Simulation summary

Within rev-vdW-DF2, the band of the antisymmetric C-H stretch of CH3 bonded to Si (6 modes per cell) at the reacting site before the step O-SiMe3* + ZrCl4 → O-ZrCl3* + SiMe3Cl (earlier: SiMe3(NMe2) binds at O-H and loses NMe2 as HNMe2) on Q³ α-cristobalite SiO2(101) surface (4.9 SiOH nm⁻²) (simulation cell of 1.6 nm²) (remark: not checked against measurements) is found to have an infrared intensity per cell for polarization perpendicular to the surface of 14 km/mol.
Within rev-vdW-DF2, the band of the antisymmetric deformation of CH3 bonded to N (mixed with the umbrella of CH3 bonded to N; the highest in wavenumber of 3 such; one mode per cell) at the reacting site after the step SiMe3(NMe2) → SiMe3* + NMe2* on (2×2)-O/Ru(0001), 0.25 ML in hcp hollow sites (simulation cell of 1.0 nm²) (remark: not checked against measurements; the product may have lower forms) is found to have an infrared intensity per cell for polarization perpendicular to the surface of 0.0 km/mol.
Within GGA-PBEsol, the band of the Si-H stretch of SiH bonded to three Si (2 modes per cell) at the reacting site after the step Si-H* + CoCp2 → Si-C5H5* + CoH(C5H5) on Si(100)-(2×1)-H phase with all dimers doubly occupied as H–Si–Si–H (simulation cell of 1.2 nm²) (remark: not checked against measurements; the product may have lower forms) is found to have an infrared intensity per cell for polarization perpendicular to the surface of 18 km/mol.
Within rev-vdW-DF2, the band of the bend of OH bonded to two Hf (the 2nd highest in wavenumber of 6 such; one mode per cell) at the reacting site after the step O-H* + TaCl5 → O-TaCl4* + HCl on OH-covered monoclinic HfO2(-111) (2.3 terminal OH nm⁻², 2.3 bridging OH nm⁻²) (simulation cell of 1.3 nm²) (remark: not checked against measurements; the product may have lower forms) is found to have an infrared intensity per cell for polarization perpendicular to the surface of 2.6 km/mol.
The band of the antisymmetric Pt-O stretch of O bonded to three Pt (2 modes per cell) at the reacting site after the step MoO2Cl2 → MoOCl2* + O* on clean Pt(111) (simulation cell of 1.1 nm²) was studied in r2SCAN+rVV10 (remark: not checked against measurements; the product may have lower forms), where its infrared intensity per cell for polarization perpendicular to the surface equals 0.0 km/mol.
Within GGA-PBEsol, the band of the symmetric C-H stretch of CH3 bonded to Si (one mode per cell) at the reacting site after the step SiH3CH3(g) → SiH2CH3* + H* (at the two atoms of one dimer (bare Si and bare Si)) on clean 2×1-reconstructed Si0.25Ge0.75(001) surface (simulation cell of 2.5 nm²) (remark: not checked against measurements; the product may have lower forms) is found to have an infrared intensity per cell for polarization perpendicular to the surface of 0.0 km/mol.
Within rev-vdW-DF2, the band of the rock of CH2 bonded to C and Ru (mixed with the rock of CH3 bonded to C; twist of CH2 bonded to C and Ru; the lower in wavenumber of 2 such; one mode per cell) at the reacting site after the step Ru(dmbd)(CO)3 → Ru(dmbd)(CO)2* + CO* (dmbd = 2,3-dimethylbutadiene) on clean Al(111) (simulation cell of 1.1 nm²) (remark: not checked against measurements; the product may have lower forms) is found to have an infrared intensity per cell for polarization perpendicular to the surface of 0.4 km/mol.
The band of the O-H stretch of OH bonded to two Zn (one mode per cell) at the reacting site before the step O-H* + AlMe3 → O-AlMe2* + CH4 on a-InGaZnO4 terminated by OH at an areal density of 6.9 nm⁻² (simulation cell of 1.2 nm²) was studied in r2SCAN+rVV10 (remark: not checked against measurements; one small patch, and a learned potential made the glass), where its infrared intensity per cell for polarization perpendicular to the surface equals 13 km/mol.
Within rev-vdW-DF2, the band of the N-H stretch of NH bonded to two Si (2 modes per cell) at the reacting site after the step N-H* + HfCl4 → N-HfCl3* + HCl on NH2/NH-terminated β-Si3N4(10-10) (4.5 NH2 nm⁻², 4.5 NH nm⁻²) (simulation cell of 1.3 nm²) (remark: not checked against measurements; the product may have lower forms) is found to have an infrared intensity per cell for polarization perpendicular to the surface of 6.2 km/mol.
The band of the Si-C stretch of CH3 bonded to Si (one mode per cell) at the reacting site after the step SiHMe3 → SiMe3* + H* on bare Mo(110) (1.1 nm² cell) was studied in r2SCAN+rVV10 (remark: not checked against measurements; the product may have lower forms), where its infrared intensity per cell for polarization perpendicular to the surface equals 3.3 km/mol.
Within GGA-PBEsol, the band of the antisymmetric C-H stretch of CH3 bonded to N (the higher in wavenumber of 2 such; 2 modes per cell) at the reacting site before the step O-H* + O-SiMe2(NMe2)* → (O)2SiMe2* + HNMe2 (earlier: SiMe2(NMe2)2 binds at O-H and loses NMe2 as HNMe2) on hydroxylated α-Al2O3(0001) surface with 15.3 bridging OH groups per nm² (simulation cell of 1.4 nm²) (remark: not checked against measurements; rough, from few k-points) is found to have an IR intensity per cell summed over both in-plane directions of 13 km/mol.
The band of the antisymmetric Si-C stretch of CH3 bonded to Si (mixed with the rock of CH3 bonded to Si; the lower in wavenumber of 2 such; 2 modes per cell) at the reacting site after the step SiMe3Cl → SiMe3* + Cl* on bare TiN(100) (simulation cell of 1.2 nm²) was studied in r2SCAN+rVV10 (remark: not checked against measurements; the product may have lower forms), where its infrared intensity per cell for polarization perpendicular to the surface equals 0.0 km/mol.
The band of the wag of BH2 bonded to two Ge (one mode per cell) at the reacting site after the step B2H6(g) → BH3* + BH3(g) (at the two atoms of one dimer (bare Ge and bare Ge)) on H/Ge(001)-(2×1) (fully covered apart from the reacting sites) (simulation cell of 2.6 nm²) was studied in GGA-PBEsol (remark: not checked against measurements; the product may have lower forms; rough, from few k-points), where its IR intensity per cell summed over both in-plane directions equals 10 km/mol.
Within r2SCAN+rVV10, the band of the C-H stretch of CH bonded to two C and Ru (5 modes per cell) at the reacting site after the step RuCp2 → Ru(C5H5)* + C5H5* on clean W(110) (simulation cell of 1.1 nm²) (remark: not checked against measurements; the product may have lower forms) is found to have an infrared intensity per cell for polarization perpendicular to the surface of 2.3 km/mol.
Within GGA-PBEsol, the band of the bend of GeH bonded to Ge and two Si (the lower in wavenumber of 2 such; one mode per cell) at the reacting site after the step O-H* + MoO2Cl2 → O-MoO2Cl* + HCl on Si0.5Ge0.5(100), with OH on each dimer's Si and H on its Ge, on alternate sides of the row (1.2 nm² cell) (remark: not checked against measurements; one random arrangement of the alloy; the product may have lower forms) is found to have an infrared intensity per cell for polarization perpendicular to the surface of 0.0 km/mol.
The band of the In-Cl stretch of Cl bonded to In (one mode per cell) at the reacting site after the step HfCl4 → HfCl3* + Cl* on bare InP(110) (1.5 nm² cell) was studied in r2SCAN+rVV10 (remark: not checked against measurements; noisy force constants; the product may have lower forms), where its infrared intensity per cell for polarization perpendicular to the surface equals 4.1 km/mol.
The band of the bend of NH bonded to three Al (the lower in wavenumber of 2 such; one mode per cell) at the reacting site after the step O-H* + HfCl4 → O-HfCl3* + HCl on (OH + H)/AlN(10-10) at full coverage (one OH atop each surface Al, one H atop each surface N) (simulation cell of 0.9 nm²) was studied in r2SCAN+rVV10 (remark: not checked against measurements; the product may have lower forms), where its infrared intensity per cell for polarization perpendicular to the surface equals 30 km/mol.
Within GGA-PBEsol, the band of the skeletal bend at N bonded to two Ag and two C (mixed with the rock of CH3 bonded to N; one mode per cell) at the reacting site after the step SiMe3(NMe2) → SiMe3* + NMe2* on bare Ag(111) (1.2 nm² cell) (remark: not checked against measurements; the product may have lower forms) is found to have an infrared intensity per cell for polarization perpendicular to the surface of 0.1 km/mol.
The band of the bend of IrH bonded to 9 Ir (the lower in wavenumber of 2 such; one mode per cell) at the reacting site after the step H2O → OH* + H* (H2O dissociates at a bond to H) on clean Ir(111) (simulation cell of 1.0 nm²) was studied in GGA-PBEsol (remark: not checked against measurements; the product may have lower forms), where its infrared intensity per cell for polarization perpendicular to the surface equals 0.0 km/mol.